Calculated properties

RPBE-D3//r2SCAN+rVV10 predicts that SiMe3F adsorbed on fluorinated monoclinic HfO2(-111), with 18.3 F per nm² (not dissociated, surface concentration 0.76E14 cm-2) (remark: not checked against measurements; the surface is metastable, as it has a lower form; a bond of the surface opens) has an adsorption energy (negative if bound) of -0.73 eV.